Calculated properties

TiO2 in the rutile structure, (100) film strained 50% of the way to the lattice of SnO2, space group Pnn2 by DD-PBE0 on r²SCAN+rVV10 geometries (remark: not checked against measurements) → calculated electronic band gap 3.20 eV
zirconium-doped tetragonal-phase HfO2 (P42/nmc), doping level 75% of cation sites, zero pressure, one Zr24Hf8O64 SQS by r²SCAN → calculated electronic band gap (counting any defect levels) 4.71 eV